- VMoS3Se (space group #156), neutral Mo-site vacancy (v_Mo) (next to 3 S and 3 Se), 36-atom cell, from the pure elements: r2SCAN+D3(BJ) defect formation enthalpy ΔH_f 6.1 eV